Crystal & Theory & VBO (film relative to the substrate) [eV] \\
\hline
InN (10-10) with a CrGeTe3 (0001) overlayer & r²SCAN+rVV10 with HSE06 band edges & 0.411 \\